Computed values

AlRhSe₃ (Pnma, No. 62), temperature: 300 by Boltzmann equation in PET-MAD, on a structure that the potential relaxed and DFT didn't => relative coherence contribution to the lattice thermal conductivity at 300 K (BTE, machine-learned potential) 1.00 %, 4-phonon scattering normalised by total scattering for heat-transporting modes at 300 K (phonon Boltzmann equation, MLFF) 5.0 %, phonon mean-free-path at a normalised accumulated thermal conductivity of 0.5 at 300 K (Peierls–Boltzmann equation, ML interatomic potential) 66.7 nm, κ_L along a at 300 K (MLIP, BTE) 4.80 W/m·K, κ_L along b at 300 K (BTE, MLIP) 22.65 W/m·K, phonon thermal conductivity along the c axis at 300 K from the BTE with an ML potential 4.98 W/m·K
K₇NaPb₂Ge₆ (Pa-3, No. 205), temperature: 300 by Boltzmann equation in PET-MAD, on a structure that the potential relaxed and DFT didn't => relative coherence contribution to the lattice thermal conductivity at 300 K (BTE, machine-learned potential) 64.34 %, 4-phonon scattering normalised by total scattering for heat-transporting modes at 300 K (phonon Boltzmann equation, MLFF) 4.7 %, phonon mean-free-path at a normalised accumulated thermal conductivity of 0.5 at 300 K (Peierls–Boltzmann equation, ML interatomic potential) 5.0 nm, κ_L along a at 300 K (MLIP, BTE) 0.19 W/m·K, κ_L along b at 300 K (BTE, MLIP) 0.19 W/m·K, phonon thermal conductivity along the c axis at 300 K from the BTE with an ML potential 0.19 W/m·K